Calculated properties

crystal & symmetry & case & method & result \\
\hline
(10-11) rhombohedral B6C surface & No. 166 & terminated by 4 B over 2 B and, on the other side, terminated by 2 B over 2 B and C & r2SCAN & mean surface energy 3.44 J/m²; mean tensile surface stress averaged over directions -0.3 N/m \\
(0001) kappa-phase Hf9Mo4Si surface & - & terminated by 3 Hf over Hf3Mo3Si and, on the other side, terminated by Mo over 3 Hf & r2SCAN & mean surface energy 2.55 J/m²; mean tensile surface stress averaged over directions 1.9 N/m \\
(0001) trigonal BaCaAu2In2 surface & No. 164 & terminated by AuIn over Ca and, on the other side, terminated by Ba over AuIn & r2SCAN & mean surface energy 0.68 J/m²; mean tensile surface stress averaged over directions 0.3 N/m \\
(10-11) hexagonal ordered Sn0.5Ge0.5 surface & No. 186 & terminated by Sn over Ge & r2SCAN & mean surface energy 0.91 J/m²; mean tensile surface stress averaged over directions 0.9 N/m \\
(10-10) hexagonal Co3GaGe2 surface & No. 191 & terminated by CoGa over Ge and, on the other side, terminated by Ge over 2 Co & r2SCAN & mean surface energy 1.73 J/m²; mean tensile surface stress averaged over directions 0.6 N/m \\
(310) orthorhombic Sr2LaCu2GaO7 surface & No. 46 & terminated by Cu over Sr and, on the other side, terminated by Cu over Ga & r2SCAN & mean surface energy 1.19 J/m²; mean tensile surface stress averaged over directions -0.1 N/m \\
(101) tetragonal YPt3B surface & No. 99 & terminated by a half-occupied layer of YPt over B and, on the other side, terminated by a half-occupied layer of YPt over Pt & r2SCAN & mean surface energy 1.85 J/m²; mean tensile surface stress averaged over directions 2.1 N/m \\
(01-12) rhombohedral AgMgF3 surface & No. 167 & terminated by F over Mg and, on the other side, terminated by AgF over F & r2SCAN & mean surface energy 0.64 J/m²; filled surface states above valence top 0.21 eV; mean tensile surface stress averaged over directions 1.1 N/m \\
(110) monoclinic Cu2HgSiTe3Se surface & No. 8 & terminated by a half-occupied layer of Hg over Te, Cu and Se and, on the other side, terminated by a half-occupied layer of Hg over Te, Cu and Te & r2SCAN+rVV10 & mean surface energy 0.49 J/m²; mean tensile surface stress averaged over directions 0.1 N/m \\
(100) tetragonal ordered Hf0.8Ti0.2C surface & No. 87 & terminated by TiC over HfC and, on the other side, terminated by HfC over HfC and HfC & r2SCAN & mean surface energy 2.57 J/m²; mean tensile surface stress averaged over directions 1.2 N/m \\
(110) A15 Nb3Ir surface & - & terminated by Nb over Ir and, on the other side, terminated by Nb over Nb and Ir & r2SCAN & mean surface energy 2.95 J/m²; mean tensile surface stress averaged over directions 2.5 N/m \\
(001) orthorhombic Ru7IrO16 surface & No. 71 & terminated by Ru2O4 over Ru2O4 and RuIrO4 and, on the other side, terminated by Ru2O4 over RuIrO4 & r2SCAN & mean surface energy 2.09 J/m²; mean tensile surface stress averaged over directions -0.4 N/m \\
(10-10) hexagonal YIr3Ga2 surface & No. 191 & terminated by YIr over Ga and, on the other side, terminated by Ga over 2 Ir & r2SCAN & mean surface energy 1.90 J/m²; mean tensile surface stress averaged over directions 0.8 N/m \\
(111) cubic LaPt4In surface & No. 216 & terminated by a half-occupied layer of In over Pt and, on the other side, terminated by a half-occupied layer of In over 3 Pt & r2SCAN & mean surface energy 1.32 J/m²; mean tensile surface stress averaged over directions 1.7 N/m \\
(010) calcium metagermanate perovskite surface & No. 62 & terminated by CaO over O and, on the other side, terminated by O over Ge & r2SCAN & mean surface energy 1.34 J/m²; filled surface states above valence top 0.14 eV; mean tensile surface stress averaged over directions 0.0 N/m \\
(010) orthorhombic CaNiIn4 surface & No. 63 & terminated by 2 In over In and, on the other side, terminated by In over Ca & r2SCAN & mean surface energy 0.86 J/m²; mean tensile surface stress averaged over directions 0.6 N/m \\
(001) tetragonal Nb4FeSi surface & No. 124 & terminated by FeSi over 4 Nb and, on the other side, terminated by 4 Nb over FeSi & r2SCAN & mean surface energy 2.55 J/m²; mean tensile surface stress averaged over directions 2.2 N/m \\
Ag3Zn5 & Cmmm & (001) surface, ending in Ag2Zn2 over AgZn3 and, on the other side, ending in AgZn3 over Ag2Zn2 & r2SCAN & mean surface energy 0.91 J/m²; mean tensile surface stress averaged over directions 2.6 N/m \\
CaPdPb & P-62m & (11-20) surface, ending in Pb over 2 Ca and, on the other side, ending in 2 Pb over 3 Pd & r2SCAN & mean surface energy 0.93 J/m²; mean tensile surface stress averaged over directions 0.4 N/m \\
(0001) 1H-CaAlSi surface & - & terminated by Ca over AlSi and, on the other side, terminated by AlSi over Ca & r2SCAN & mean surface energy 0.99 J/m²; mean tensile surface stress averaged over directions 1.1 N/m \\
(0001) hexagonal MgAu2Ga surface & No. 194 & terminated by a half-occupied layer of Au over Ga and, on the other side, terminated by a half-occupied layer of Au over Mg & r2SCAN & mean surface energy 1.11 J/m²; mean tensile surface stress averaged over directions 0.8 N/m \\
(110) monoclinic MnPt5 surface & No. 12 & terminated by Mn over Pt and, on the other side, terminated by Pt over Pt, Pt, Pt and Pt & r2SCAN & mean surface energy 2.00 J/m²; mean tensile surface stress averaged over directions 2.2 N/m \\
Ag2CuGeS4 & I-4 & (110) surface, ending in half a plane of S over AgCu and, on the other side, ending in half a plane of S over S and AgGe & r2SCAN & mean surface energy 0.54 J/m²; mean tensile surface stress averaged over directions 0.4 N/m \\
CaCu3O4 & Pm-3n & (111) surface, ending in Ca over Cu3O4 and, on the other side, ending in Cu3O4 over Ca & r2SCAN & mean surface energy 1.28 J/m²; mean tensile surface stress averaged over directions 1.1 N/m \\